DFT results

O$_3$ adsorption on the bare tetragonal-phase SrTiO$_3$(001) slab, SrO termination (molecular adsorption, coverage 0.83 nm⁻²) was studied in r2SCAN+rVV10 (remark: the real surface's reconstruction is left out; at best metastable, as a reacted form is lower in r2SCAN+rVV10), where its shortest O_ads–Sr_surf bond distance equals 2.67 Å and its largest O-O bond length change upon adsorption equals 0.086 Å.